Calculated properties

With PBE0-D3(BJ)//ωB97X-D3(BJ), we obtain for the gas-phase abstraction Al(C2H5)3 + CH3 → Al(C2H4)(C2H5)2 + CH4 (remark: the same calculation in ωB97M-V missed its lab check on activation energies) a H(TS) − H(separated reactants) at 298 K on the doublet (S = 1/2) surface of 25.3 kJ mol⁻¹. With r2SCAN, we obtain for the 11 O atoms (those within 4 Å of the defect) at interstitial H (charge -1; as H on metal; nearest metals Zn at 1.7 Å, Zn at 1.8 Å, In at 2.7 Å, Zn at 2.7 Å and Zn at 2.9 Å) in amorphous In-Zn oxide (In:Zn = 1:3) (remark: not checked against measurements; a learned potential made the glass; usually not the lowest form at this charge; without the cell's charged background, about 0.2 eV higher per unit of positive charge) an initial-state contribution to the mean oxygen 1s binding-energy shift from the same atoms in the absence of the defect of 0.01 eV. With one-shot HSE06 on r2SCAN+rVV10 orbitals and geometries, we obtain for a free-standing (110) film of 8 cation layers cut from monoclinic (P21/c) ZrO2 (with 3 × (O replaced by 2 F) on each face per 39 Å² cell) (remark: not checked against measurements; the k-mesh can miss a band edge) an ionisation energy I (mean of top and bottom faces) of 10.53 eV, an electron affinity χ (two-surface average) of 4.96 eV and a theoretical bandgap (counting any surface states) of 5.56 eV. With RPBE ΔSCF on r2SCAN+rVV10 geometries, we obtain for a surface N atom (bonded to 5 Zr; level with the surface's top heavy atom; one of 13 alike) of bare ZrN(100) surface (remark: its lab check passed, but had no case like this) a N 1s binding energy (referenced to the Fermi level, calibrated to one measured line) of 396.89 eV and a N 1s CLS relative to the substrate component of -0.40 eV.